Calculations on TiRh4ZnInGa [I-4m2] with DFT (r2SCAN) yield a D(E) averaged from about 0.4 eV below to about 0.4 eV above E_F of 0.356 states/eV per atom and a ΔH_mix relative to TiRh4Zn2Ga (P4/mmm) and TiRh4In2Ga (P4/mmm) of 1.865 meV/atom.
Calculations on a neutral Ge antisite on the Si site in Ta4C2SiGe [P-6m2] (32-atom simulation cell) with r2SCAN+SOC yield a D(E) averaged from about 0.4 eV below to about 0.4 eV above E_F of 0.308 states/eV per atom.
Calculations on a neutral Mg vacancy defect (site 4 of 7) in Mg14YSn [Amm2] (32-atom simulation cell) with DFT-LDA yield a D(E) averaged from about 0.4 eV below to about 0.4 eV above E_F of 0.417 states/eV per atom.
With v2-sregTM, we obtain for a neutral Ir vacancy in IrO3 [R-3c] (32-atom cell) a D(E) averaged from about 0.4 eV below to about 0.4 eV above E_F of 0.475 states/eV per atom.
With DFT (r2SCAN), we obtain for PdCuIn4 [P4/mmm] (remark: doubtful) a D(E) averaged from about 0.4 eV below to about 0.4 eV above E_F of 0.345 states/eV per atom, a VRH shear modulus G of 33.52 GPa, an isotropic Young's modulus in the Voigt–Reuss–Hill (VRH) scheme of 88.11 GPa, a polycrystalline Poisson's ratio ν (Hill average) of 0.314, a longitudinal acoustic velocity (polycrystalline average) of 3.892 km/s and a polycrystalline transverse sound velocity of 2.026 km/s.
Calculations on a neutral Au vacancy in Y2AuCuSi2 [P-6m2] (24-atom cell) with r2SCAN+SOC yield a D(E) averaged from about 0.4 eV below to about 0.4 eV above E_F of 0.391 states/eV per atom.
With hybrid DFT (HSE06), we obtain for a neutral Al antisite on the Ti site (next to 6 Al, 1 Pt and 7 Ru) in Ti2Ru4PtAl3 [R3m] (30-atom simulation cell) a D(E) averaged from about 0.4 eV below to about 0.4 eV above E_F of 0.240 states/eV per atom.
With DFT (r2SCAN), we obtain for W6Nb3Mo3Pt4 [Fmm2] a D(E) averaged from about 0.4 eV below to about 0.4 eV above E_F of 0.868 states/eV per atom.
Calculations on Zn4Si3GeAs8 [C2] with DFT (PBEsol) yield a D(E) averaged from about 0.4 eV below to about 0.4 eV above E_F of 0.118 states/eV per atom and a ΔH_mix relative to ZnGeAs2 (Ama2) and ZnSiAs2 (Ama2) of -4.190 meV/atom.
With HSE12, we obtain for CdI2-type HfTe2 (remark: doubtful: the average over energy may be far from the value at the Fermi level itself, and can even change the other way) a D(E) averaged from about 0.4 eV below to about 0.4 eV above E_F of 0.086 states/eV per atom.
With r2SCAN+SOC, we obtain for Hf2Zr2MoC5 [R3m] a D(E) averaged from about 0.4 eV below to about 0.4 eV above E_F of 0.216 states/eV per atom.
With DFT (r2SCAN), we obtain for Ca substituting for Ba in LiBa2RuO6 [Fm-3m] (1 in 8) a D(E) averaged from about 0.4 eV below to about 0.4 eV above E_F of 0.368 states/eV per atom, a spin polarisation in the vicinity of the Fermi level of 72.56 %, a M_tot per cell of 3.964 μB and a maximum local spin moment of 0.606 μB.
With DFT (r2SCAN), we obtain for Nb replacing Ti in δ′-Ti2N [I4_1/amd] (2.78% Nb substitution) a D(E) averaged from about 0.4 eV below to about 0.4 eV above E_F of 0.461 states/eV per atom.
With r2SCAN+SOC, we obtain for La2GaAl5 [Amm2] a D(E) averaged from about 0.4 eV below to about 0.4 eV above E_F of 0.304 states/eV per atom.
Calculations on ZrSnPt3Se10 [P3m1] with optB88-vdW yield a D(E) averaged from about 0.4 eV below to about 0.4 eV above E_F of 0.177 states/eV per atom.
With r2SCAN+SOC, we obtain for NbIr4Al5 [P4/mmm] a D(E) averaged from about 0.4 eV below to about 0.4 eV above E_F of 0.261 states/eV per atom.
With vdW-DF3-opt2, we obtain for CdSn7O8 [Pmm2] a D(E) averaged from about 0.4 eV below to about 0.4 eV above E_F of 0.112 states/eV per atom.
With OFR2, we obtain for VIr4Ga3 [C2/m] a D(E) averaged from about 0.4 eV below to about 0.4 eV above E_F of 0.427 states/eV per atom, a spin polarisation in the vicinity of the Fermi level of 30.15 % and a maximum local spin moment of 0.257 μB.
Calculations on Ag replacing Cu in MgLaCu2Si2 [C2/m] (substituted fraction x = 1/8) with HSEsol yield a D(E) averaged from about 0.4 eV below to about 0.4 eV above E_F of 0.295 states/eV per atom.
Calculations on LaAgGa2In [F222] with optPBE-vdW yield a D(E) averaged from about 0.4 eV below to about 0.4 eV above E_F of 0.326 states/eV per atom.
With DFT (PBEsol), we obtain for Co2Pt6Ni [Fmmm] a D(E) averaged from about 0.4 eV below to about 0.4 eV above E_F of 1.130 states/eV per atom, a spin polarisation in the vicinity of the Fermi level of -39.25 % and a maximum local spin moment of 2.048 μB.
Calculations on BaCo2N2 [I4/mcm] with optB86b-vdW yield a D(E) averaged from about 0.4 eV below to about 0.4 eV above E_F of 0.296 states/eV per atom.
With DFT (r2SCAN), we obtain for Eu2ZnCu3Ga4 [Cm] a D(E) averaged from about 0.4 eV below to about 0.4 eV above E_F of 1.452 states/eV per atom, a spin polarisation in the vicinity of the Fermi level of 69.10 %, a maximum local spin moment of 6.801 μB and a ΔH_mix relative to EuCu2Ga2 (P4/nmm) and EuZn2Ga2 (P4/nmm) of -1.661 meV/atom.
With hybrid DFT (HSE06), we obtain for Ti4CoRu5Ir2Al4 [I4mm] (close pair) a D(E) averaged from about 0.4 eV below to about 0.4 eV above E_F of 0.150 states/eV per atom.